Simulation summary

MoW [Cmmm]
functional: PET-OMat-S (machine-learned potential)
energy of formation: -0.01 eV/atom

WTe2, In substituting for W in a sheet, 8.33% In
functional: PBEsol
work function: 4.67 eV